First-principles data

a-InGaO (In:Ga = 1:2), H atom (of a hydroxyl; nearest O at 0.976 and 2.05 Å; its O has In at 2.11 Å (which has 6 O), In at 2.24 Å (5 O)) at interstitial H (charge -1; as a hydroxyl; nearest metals In at 2.6 Å, In at 2.7 Å, Ga at 2.9 Å, Ga at 3.0 Å and Ga at 3.2 Å) by DFT (r2SCAN) (remark: such values missed their lab check, which had only other elements; a learned potential made the glass; metals trap two of the electrons, and in HSE06 such forms are almost never as stable as charge +1; includes a lasting rearrangement of the glass) => ²H NMR quadrupolar coupling parameter C_Q 0.260 MHz, EFG asymmetry parameter η 0.07
amorphous InGaZnO4 with a low mass density of 5.24 g cm⁻³, H atom (neighbours In at 1.78 Å (which has 4 O), In at 2.14 Å (5 O); nearest O at 2.61 and 2.83 Å) at an O vacancy holding two H (charge 0; as two H on metals; the missing O was bonded to 2 In and 2 Zn; nearest metals In at 1.9 Å, In at 2.2 Å, Zn at 2.3 Å, Zn at 2.3 Å and Ga at 3.4 Å) by LAK on r²SCAN geometries (remark: such values missed their lab check, which had only other elements; a learned potential made the glass) => ²H NMR quadrupolar coupling parameter C_Q 0.055 MHz, EFG asymmetry parameter η 0.34
a-InZnO (In:Zn = 1:3), H atom (neighbours Zn at 1.61 Å (which has 3 O), Zn at 1.65 Å (3 O); nearest O at 2.27 and 2.34 Å) at interstitial H (charge -1; as H on metal; nearest metals Zn at 1.6 Å, Zn at 1.7 Å, In at 2.7 Å, Zn at 2.7 Å and In at 2.8 Å) by LAK on r²SCAN geometries (remark: such values missed their lab check, which had only other elements; a learned potential made the glass; usually not the lowest form at this charge) => ²H NMR quadrupolar coupling parameter C_Q 0.058 MHz, EFG asymmetry parameter η 0.78
amorphous In-Ga-Zn oxide (In:Ga:Zn = 10:1:1), H atom (of a hydroxyl; nearest O at 0.971 and 2.51 Å; its O has In at 2.17 Å (which has 5 O), In at 2.20 Å (6 O), In at 2.31 Å (6 O)) at interstitial H (charge -1; as a hydroxyl; nearest metals In at 2.5 Å, In at 2.6 Å, In at 2.8 Å, In at 2.8 Å and Zn at 3.4 Å) by DFT (r2SCAN) (remark: such values missed their lab check, which had only other elements; a learned potential made the glass; it may ionize in a larger cell; metals trap two of the electrons, and in HSE06 such forms are almost never as stable as charge +1) => ²H NMR quadrupolar coupling parameter C_Q 0.285 MHz, EFG asymmetry parameter η 0.01
amorphous multicomponent oxide with In, Ga and Zn cations in a mole ratio of 2:1:3, H atom (of a hydroxyl; nearest O at 1.009 and 1.60 Å; its O has Zn at 1.97 Å (which has 4 O), Ga at 2.18 Å (5 O), In at 2.26 Å (6 O)) at interstitial H (charge -1; as a hydroxyl; nearest metals Ga at 2.4 Å, Zn at 2.5 Å, Zn at 2.5 Å, In at 2.5 Å and Zn at 2.6 Å) by LAK on r²SCAN geometries (remark: such values missed their lab check, which had only other elements; a learned potential made the glass; it may ionize in a larger cell; metals trap two of the electrons, and in HSE06 such forms are almost never as stable as charge +1; includes a lasting rearrangement of the glass) => ²H NMR quadrupolar coupling parameter C_Q 0.163 MHz, EFG asymmetry parameter η 0.07
amorphous multicomponent oxide with In, Ga and Zn cations in a mole ratio of 2:1:1, H atom (of a hydroxyl; nearest O at 0.968 and 2.11 Å; its O has Zn at 1.96 Å (which has 4 O), In at 2.22 Å (6 O)) at interstitial H (charge -1; as a hydroxyl; nearest metals Zn at 2.4 Å, Ga at 2.9 Å, In at 2.9 Å, In at 2.9 Å and In at 3.0 Å) by HSE06 on r²SCAN geometries (remark: such values missed their lab check, which had only other elements; a learned potential made the glass; it may ionize in a larger cell; metals trap two of the electrons, and in HSE06 such forms are almost never as stable as charge +1) => ²H NMR quadrupolar coupling parameter C_Q 0.293 MHz, EFG asymmetry parameter η 0.03
a-GaZnO (Ga:Zn = 2:1), H atom (neighbours Ga at 1.61 Å (which has 4 O); nearest O at 2.60 and 2.75 Å) at an O vacancy holding one H (charge +1; as H on metal; the missing O was bonded to 3 Ga; nearest metals Ga at 1.9 Å, Ga at 2.4 Å, Ga at 2.6 Å, Ga at 3.0 Å and Zn at 3.3 Å) by HSE06 on r²SCAN geometries (remark: such values missed their lab check, which had only other elements; a learned potential made the glass; includes a lasting rearrangement of the glass) => ²H NMR quadrupolar coupling parameter C_Q 0.064 MHz, EFG asymmetry parameter η 0.13
amorphous multicomponent oxide with In, Ga and Zn cations in a mole ratio of 2:1:2, H atom (of a hydroxyl; nearest O at 1.017 and 1.58 Å; its O has Ga at 1.93 Å (which has 5 O), Zn at 2.12 Å (5 O), In at 2.27 Å (5 O)) at an O vacancy holding two H (charge +2; as one H on metal and a hydroxyl; the missing O was bonded to 2 In, 1 Ga and 1 Zn; nearest metals Zn at 1.9 Å, In at 2.2 Å, Ga at 2.4 Å, In at 2.6 Å and Zn at 3.2 Å) by LAK on r²SCAN geometries (remark: such values missed their lab check, which had only other elements; a learned potential made the glass) => ²H NMR quadrupolar coupling parameter C_Q 0.149 MHz, EFG asymmetry parameter η 0.02
amorphous multicomponent oxide with In, Ga and Zn cations in a mole ratio of 5:1:6, H atom (of a hydroxyl; nearest O at 1.011 and 1.61 Å; its O has Zn at 2.04 Å (which has 5 O), Zn at 2.09 Å (4 O), In at 2.22 Å (6 O)) at an O vacancy holding two H (charge +2; as one H on metal and a hydroxyl; the missing O was bonded to 2 In and 1 Ga; nearest metals Ga at 1.7 Å, In at 2.1 Å, Zn at 3.2 Å, In at 3.3 Å and Zn at 3.4 Å) by DFT (r2SCAN) (remark: such values missed their lab check, which had only other elements; a learned potential made the glass) => ²H NMR quadrupolar coupling parameter C_Q 0.170 MHz, EFG asymmetry parameter η 0.07
amorphous multicomponent oxide with In, Ga and Zn cations in a mole ratio of 1:1:4, H atom (neighbours Zn at 1.64 Å (which has 3 O), Zn at 1.78 Å (4 O); nearest O at 2.49 and 2.57 Å) at interstitial H (charge -1; as H on metal; nearest metals Zn at 1.6 Å, Zn at 1.8 Å, In at 2.9 Å, Zn at 3.0 Å and In at 3.3 Å) by HSE06 on r²SCAN geometries (remark: such values missed their lab check, which had only other elements; a learned potential made the glass; usually not the lowest form at this charge) => ²H NMR quadrupolar coupling parameter C_Q 0.063 MHz, EFG asymmetry parameter η 0.40
amorphous multicomponent oxide with In, Ga and Zn cations in a mole ratio of 5:1:3, H atom (neighbours In at 1.78 Å (which has 6 O), In at 2.06 Å (5 O); nearest O at 2.39 and 2.47 Å) at interstitial H (charge -1; as H on metal; nearest metals In at 1.8 Å, In at 2.1 Å, Zn at 2.3 Å, In at 3.2 Å and In at 3.3 Å) by DFT (r2SCAN) (remark: such values missed their lab check, which had only other elements; a learned potential made the glass; usually not the lowest form at this charge; includes a lasting rearrangement of the glass) => ²H NMR quadrupolar coupling parameter C_Q 0.071 MHz, EFG asymmetry parameter η 0.18
amorphous In-Ga-Zn oxide (In:Ga:Zn = 1:1:2), H atom (neighbours Zn at 1.68 Å (which has 3 O), Zn at 1.77 Å (3 O), In at 2.25 Å (4 O); nearest O at 2.73 and 2.90 Å) at an O vacancy holding one H (charge +1; as H on metal; the missing O was bonded to 1 In, 1 Ga and 2 Zn; nearest metals Zn at 2.0 Å, Zn at 2.0 Å, In at 2.2 Å, Ga at 2.5 Å and Zn at 3.4 Å) by DFT (r2SCAN) (remark: such values missed their lab check, which had only other elements; a learned potential made the glass) => ²H NMR quadrupolar coupling parameter C_Q -0.040 MHz, EFG asymmetry parameter η 0.57
a-InGaO (In:Ga = 3:1), H atom (of a hydroxyl; nearest O at 0.982 and 1.81 Å; its O has In at 2.10 Å (which has 5 O), In at 2.24 Å (6 O)) at interstitial H (charge -1; as a hydroxyl; nearest metals In at 2.5 Å, In at 2.5 Å, In at 2.8 Å, In at 3.0 Å and In at 3.1 Å) by DFT (r2SCAN) (remark: such values missed their lab check, which had only other elements; a learned potential made the glass; it may ionize in a larger cell; metals trap two of the electrons, and in HSE06 such forms are almost never as stable as charge +1; includes a lasting rearrangement of the glass) => ²H NMR quadrupolar coupling parameter C_Q 0.238 MHz, EFG asymmetry parameter η 0.11
amorphous In-Ga-Zn oxide (In:Ga:Zn = 1:3:2), H atom (of a hydroxyl; nearest O at 0.993 and 1.66 Å; its O has Ga at 1.91 Å (which has 4 O), Ga at 1.95 Å (4 O)) at interstitial H (charge +1; as a hydroxyl; nearest metals Ga at 2.4 Å, Ga at 2.5 Å, Ga at 2.5 Å, Ga at 2.7 Å and In at 3.2 Å) by HSE06 on r²SCAN geometries (remark: such values missed their lab check, which had only other elements; a learned potential made the glass) => ²H NMR quadrupolar coupling parameter C_Q 0.207 MHz, EFG asymmetry parameter η 0.11
a-GaZnO (Ga:Zn = 1:2), H atom (neighbours Zn at 1.69 Å (which has 3 O), Zn at 1.72 Å (4 O); nearest O at 2.54 and 2.59 Å) at interstitial H (charge -1; as H on metal; nearest metals Zn at 1.7 Å, Zn at 1.7 Å, Zn at 2.6 Å, Ga at 2.6 Å and Zn at 3.4 Å) by LAK on r²SCAN geometries (remark: such values missed their lab check, which had only other elements; a learned potential made the glass; usually not the lowest form at this charge) => ²H NMR quadrupolar coupling parameter C_Q -0.042 MHz, EFG asymmetry parameter η 0.63
Ga2O3 (amorphous), H atom (neighbours Ga at 1.74 Å (which has 4 O), Ga at 1.77 Å (4 O); nearest O at 2.49 and 2.52 Å) at an O vacancy holding one H (charge +1; as H on metal; the missing O was bonded to 3 Ga; nearest metals Ga at 1.8 Å, Ga at 1.9 Å, Ga at 2.4 Å, Ga at 3.3 Å and Ga at 3.6 Å) by HSE06 on r²SCAN geometries (remark: such values missed their lab check, which had only other elements; a learned potential made the glass) => ²H NMR quadrupolar coupling parameter C_Q 0.080 MHz, EFG asymmetry parameter η 0.02